{"compound": "Ru(C6H6)(tmm) adsorbed on Ru(0001)", "system": "tmm: trimethylenemethane", "method": "rev-vdW-DF2", "minimum adsorbate–surface C–Ru distance [Å]": 2.26, "largest Ru-C bond length inside the adsorbate [Å]": 2.31, "max. C-C bond length (adsorbate) [Å]": 1.45}